First-principles data

tetragonal gold thorium nitride (AuThN) [#141] by DFT-r2SCAN → energy of formation -1.36 eV/atom
orthorhombic MgB2C2 [#62] by DFT-r2SCAN → energy of formation -0.19 eV/atom